DFT results

PBEsol gives zinc metavanadate (ZnV2O6) [Amm2] (+2% biaxial strain parallel to (001)) a lowest optical phonon at the zone centre (negative if imaginary) of 22.10 cm⁻¹, a mean electronic relative permittivity of 4.088 and a long-wavelength refractive index (mean over directions) of 2.022. PBEsol gives MgScZr [I4mm] a formation energy of -0.04 eV/atom. PBEsol gives AgPtSc [I4mm] an elastic constant C13 of 101.4 GPa, an elastic constant C33 of 194.8 GPa, an elastic constant C44 of 60.66 GPa, a Drude plasma energy (mean over directions) of 4.473 eV, a Drude plasma energy (in the basal plane) of 4.302 eV and a Drude plasma energy (along c) of 4.796 eV. r²SCAN+D3(BJ) gives Cs2O8IBr [I-4m2] a volume of 20.6 Å³/atom. SOGGA11 predicts that IrCsS2 [P63/mmc] has a volume of 22.5 Å³/atom. r²SCAN+SOC gives AlGa2CuSc3Ge2 [Amm2] a density of states within about 0.2 eV of the Fermi level of 0.429 states/eV per atom. r2SCAN gives CdNaSb [P63/mmc] a mean electron effective mass of 0.06 m_e. r2SCAN gives L12 InAg3 ([111] axis strained uniaxially by -1%) (remark: doubtful: the k-mesh, or the interpolation on it, may be too coarse; without LO-TO splitting) a highest zone-center phonon frequency of 149 cm-1. PET-OMat-S (machine-learned potential) gives AlIn3AsSb3 [Cm] a formation energy of -0.15 eV/atom. r2SCAN predicts that LiRbGeF6 [P312] (remark: without LO-TO splitting) has a highest zone-center phonon frequency of 612 cm-1. HSE06 gives Ag7Ir [Fm-3m] (+1.5% biaxial strain parallel to (001)) a lowest optical phonon at the zone centre (negative if imaginary) of 66.71 cm⁻¹. PBEsol gives Co2TiNa3O6 [C2/m] a largest spin moment on one atom of 0.396 μB.